Calculations on Ca3Ag3SbAs2 in P-62m with DFT-HSE06 yield a computed energy band gap of 0.00 eV.